Simulation summary

Ta5W2 (I4/mmm), spin-orbit: if heavy / Ziman's formula (on r2SCAN's electron-phonon coupling, with PBEsol's spin-orbit correction) / phonon-limited TCR at 300 K (r2SCAN, including any SOC correction): 0.354 % per K
Sc3PbS (Cmcm) / Ziman's formula (on r2SCAN's electron-phonon coupling, with PBEsol's spin-orbit correction) / phonon-limited TCR at 300 K (r2SCAN, including any SOC correction): 0.355 % per K
Sc3As2Te (I4/mmm) / Ziman's formula (on r2SCAN's electron-phonon coupling, with PBEsol's spin-orbit correction) / phonon-limited TCR at 300 K (r2SCAN, including any SOC correction): 0.373 % per K
Hf2Pd3Hg (P4mm) / Ziman's formula (on r2SCAN's electron-phonon coupling, with PBEsol's spin-orbit correction) / phonon-limited TCR at 300 K (r2SCAN, including any SOC correction): 0.348 % per K
Th3C2Cl (P63/mmc) / Ziman's formula (on r2SCAN's electron-phonon coupling, with PBEsol's spin-orbit correction) / phonon-limited TCR at 300 K (r2SCAN, including any SOC correction): 0.385 % per K
TaMoC (C2/m) / Ziman's formula (on r2SCAN's electron-phonon coupling, with PBEsol's spin-orbit correction) / phonon-limited TCR at 300 K (r2SCAN, including any SOC correction): 0.420 % per K
SrTa2Ir2 (I4/mmm) / Ziman's formula (on r2SCAN's electron-phonon coupling, with PBEsol's spin-orbit correction) / phonon-limited TCR at 300 K (r2SCAN, including any SOC correction): 0.354 % per K
B2 ScIr (Pm-3m), spin-orbit: if heavy / Ziman's formula (on r2SCAN's electron-phonon coupling, with PBEsol's spin-orbit correction) / phonon-limited TCR at 300 K (r2SCAN, including any SOC correction): 0.368 % per K
C15 HfNi2 / Ziman's formula (on r2SCAN's electron-phonon coupling, with PBEsol's spin-orbit correction) / phonon-limited TCR at 300 K (r2SCAN, including any SOC correction): 0.348 % per K
ScNiIrSi3 (I4/mmm) / Ziman's formula (on r2SCAN's electron-phonon coupling, with PBEsol's spin-orbit correction) / phonon-limited TCR at 300 K (r2SCAN, including any SOC correction): 0.372 % per K
Pd2Te3 (R-3m) / Ziman's formula (on r2SCAN's electron-phonon coupling, with PBEsol's spin-orbit correction) / phonon-limited TCR at 300 K (r2SCAN, including any SOC correction): 0.345 % per K
Sc3CBi (Pm-3m) / Ziman's formula (on r2SCAN's electron-phonon coupling, with PBEsol's spin-orbit correction) / phonon-limited TCR at 300 K (r2SCAN, including any SOC correction): 0.377 % per K
Hf4GaGe (I422) / Ziman's formula (on r2SCAN's electron-phonon coupling, with PBEsol's spin-orbit correction) / phonon-limited TCR at 300 K (r2SCAN, including any SOC correction): 0.354 % per K
Sc3Sb2Te (I4/mmm) / Ziman's formula (on r2SCAN's electron-phonon coupling, with PBEsol's spin-orbit correction) / phonon-limited TCR at 300 K (r2SCAN, including any SOC correction): 0.364 % per K
ScPb (I41/amd) / Ziman's formula (on r2SCAN's electron-phonon coupling, with PBEsol's spin-orbit correction) / phonon-limited TCR at 300 K (r2SCAN, including any SOC correction): 0.357 % per K
YTh3 (C2/m) / Ziman's formula (on r2SCAN's electron-phonon coupling, with PBEsol's spin-orbit correction) / phonon-limited TCR at 300 K (r2SCAN, including any SOC correction): 0.341 % per K
Au2HfIn (Fm-3m) / Ziman's formula (on r2SCAN's electron-phonon coupling, with PBEsol's spin-orbit correction) / phonon-limited TCR at 300 K (r2SCAN, including any SOC correction): 0.338 % per K
LiZr3Te6 (P-3m1) / Ziman's formula (on r2SCAN's electron-phonon coupling, with PBEsol's spin-orbit correction) / phonon-limited TCR at 300 K (r2SCAN, including any SOC correction): 0.343 % per K
Ba2PdSn6 (Amm2), spin-orbit: if heavy / Ziman's formula (on r2SCAN's electron-phonon coupling, with PBEsol's spin-orbit correction) / phonon-limited TCR at 300 K (r2SCAN, including any SOC correction): 0.339 % per K
ScHf3 (P63/mmc) / Ziman's formula (on r2SCAN's electron-phonon coupling, with PBEsol's spin-orbit correction) / phonon-limited TCR at 300 K (r2SCAN, including any SOC correction): 0.351 % per K
Th2PbC (P63/mmc), spin-orbit: if heavy / Ziman's formula (on r2SCAN's electron-phonon coupling, with PBEsol's spin-orbit correction) / phonon-limited TCR at 300 K (r2SCAN, including any SOC correction): 0.349 % per K
Ba3BiO (Pm-3m) / Ziman's formula (on r2SCAN's electron-phonon coupling, with PBEsol's spin-orbit correction) / phonon-limited TCR at 300 K (r2SCAN, including any SOC correction): 0.346 % per K
Pt2Te3 (R-3m) / Ziman's formula (on r2SCAN's electron-phonon coupling, with PBEsol's spin-orbit correction) / phonon-limited TCR at 300 K (r2SCAN, including any SOC correction): 0.348 % per K
Pt7Sn (Fm-3m) / Ziman's formula (on r2SCAN's electron-phonon coupling, with PBEsol's spin-orbit correction) / phonon-limited TCR at 300 K (r2SCAN, including any SOC correction): 0.345 % per K
Y2Ir3Al (R-3m) / Ziman's formula (on r2SCAN's electron-phonon coupling, with PBEsol's spin-orbit correction) / phonon-limited TCR at 300 K (r2SCAN, including any SOC correction): 0.352 % per K
YPtGe (Pnma) / Ziman's formula (on r2SCAN's electron-phonon coupling, with PBEsol's spin-orbit correction) / phonon-limited TCR at 300 K (r2SCAN, including any SOC correction): 0.350 % per K
Nb2SnB (P63/mmc) / Ziman's formula (on r2SCAN's electron-phonon coupling, with PBEsol's spin-orbit correction) / phonon-limited TCR at 300 K (r2SCAN, including any SOC correction): 0.392 % per K
ReIr (P-6m2) / Ziman's formula (on r2SCAN's electron-phonon coupling, with PBEsol's spin-orbit correction) / phonon-limited TCR at 300 K (r2SCAN, including any SOC correction): 0.366 % per K
RuPtBe2 (Fm-3m) / Ziman's formula (on r2SCAN's electron-phonon coupling, with PBEsol's spin-orbit correction) / phonon-limited TCR at 300 K (r2SCAN, including any SOC correction): 0.393 % per K
ZrTa3C4 (I4/mmm) / Ziman's formula (on r2SCAN's electron-phonon coupling, with PBEsol's spin-orbit correction) / phonon-limited TCR at 300 K (r2SCAN, including any SOC correction): 0.405 % per K
ZrTaNi6 (P-6m2) / Ziman's formula (on r2SCAN's electron-phonon coupling, with PBEsol's spin-orbit correction) / phonon-limited TCR at 300 K (r2SCAN, including any SOC correction): 0.371 % per K
CaCu2Au4 (I4/mmm) / Ziman's formula (on r2SCAN's electron-phonon coupling, with PBEsol's spin-orbit correction) / phonon-limited TCR at 300 K (r2SCAN, including any SOC correction): 0.344 % per K